Ge2 Nb1 Ti1 (010) [Cmmm], 4.8 Å slab by DFT (PBE) -> DOS near EF (about ±0.2 eV) 0.707 states/eV per atom
Ta1 Zr1 (010) [Cmmm], 9.5 Å slab by DFT (PBE) -> work function φ 4.1 eV